Simulation summary

At the r2SCAN meta-GGA level, one S atom captured by the Al monovacancy in tetragonal CuAl2 [I4/mcm, No. 140] (remark: not checked against measurements) shows a log10 of the vacancy-to-host-atom ratio at which half of the sulfur is trapped at 100 °C of -18.7, a log10 of the vacancy-to-host-atom ratio at which half of the sulfur is trapped at 400 °C of -10.9 and a log10 of the vacancy-to-host-atom ratio at which half of the sulfur is trapped at 800 °C of -7.3. At the r2SCAN meta-GGA level, one S atom captured by the Ru monovacancy in cubic RuSi [Pm-3m, No. 221] (remark: not checked against measurements; the small cell strains the interstitial, raising its energy) shows a log10 of the vacancy-to-host-atom ratio at which half of the sulfur is trapped at 100 °C of -48.5, a log10 of the vacancy-to-host-atom ratio at which half of the sulfur is trapped at 400 °C of -27.3 and a log10 of the vacancy-to-host-atom ratio at which half of the sulfur is trapped at 800 °C of -17.4. At the RPBE on rescaled r²SCAN geometries level, S trapped at a vacancy of Ni in NiAl [Pm-3m] (remark: not checked against measurements) shows a log10 of the vacancy-to-host-atom ratio at which half of the sulfur is trapped at 100 °C of -32.6, a log10 of the vacancy-to-host-atom ratio at which half of the sulfur is trapped at 400 °C of -18.1 and a log10 of the vacancy-to-host-atom ratio at which half of the sulfur is trapped at 800 °C of -11.4. At the PBEsol on rescaled r²SCAN geometries level, the bound vacancy–sulfur pair in cubic Rh [Fm-3m, No. 225] (remark: not checked against measurements) shows a log10 of the vacancy-to-host-atom ratio at which half of the sulfur is trapped at 100 °C of -44.3, a log10 of the vacancy-to-host-atom ratio at which half of the sulfur is trapped at 400 °C of -25.4 and a log10 of the vacancy-to-host-atom ratio at which half of the sulfur is trapped at 800 °C of -16.7.